DFT results

Crystal; Theory; m_spin(Ce) [μ_B]
monazite-type CePO4; BLYP; 0.95